DFT results

intermetallic Sr2Zn2Al (space group No. 71) by r2SCAN meta-GGA → resistivity times mean free path 16.9 10⁻¹⁶ Ω m², resistivity times mean free path, along the best axis 10.6 10⁻¹⁶ Ω m², resistivity times mean free path, along the worst axis 33.0 10⁻¹⁶ Ω m², spin polarisation of the current, negative for the minority spin 0.00 %
intermetallic NdRh2Al10 (space group No. 63) by r2SCAN meta-GGA → resistivity times mean free path 30.1 10⁻¹⁶ Ω m², resistivity times mean free path, along the best axis 22.6 10⁻¹⁶ Ω m², resistivity times mean free path, along the worst axis 39.0 10⁻¹⁶ Ω m², spin polarisation of the current, negative for the minority spin 0.00 %
Cu3SiTe4 (space group No. 121) by r²SCAN+rVV10 → resistivity times mean free path 24.2 10⁻¹⁶ Ω m², resistivity times mean free path, along the best axis 23.4 10⁻¹⁶ Ω m², resistivity times mean free path, along the worst axis 26.0 10⁻¹⁶ Ω m², spin polarisation of the current, negative for the minority spin 0.00 %
Ti3ON3 (space group No. 217) by r2SCAN meta-GGA → resistivity times mean free path 35.7 10⁻¹⁶ Ω m², resistivity times mean free path, along the best axis 35.7 10⁻¹⁶ Ω m², resistivity times mean free path, along the worst axis 35.7 10⁻¹⁶ Ω m², spin polarisation of the current, negative for the minority spin 0.00 %